{"formula": "Y3PtSe2", "sg": "Fddd", "xc": "DFT (r2SCAN)", "states at the Fermi level per eV per atom of its element (Y 4d)": 0.69, "states at the Fermi level per eV per atom of its element (Pt 5d)": 0.097, "states at the Fermi level per eV per atom of its element (Se 4p)": 0.080}
{"formula": "Ca3MgZn3", "sg": "P2_1/m", "xc": "DFT (r2SCAN)", "formation energy [eV per atom]": -0.2}